We ran r2SCAN+rVV10 with HSE06 band edges on BiOF(001) [P4/nmm]/Gd3GaO6(110) [Cmc2_1] (remark: 4f levels left out) and found that its valence band offset ΔEv (positive if lower in Gd3GaO6) is -1.06 eV.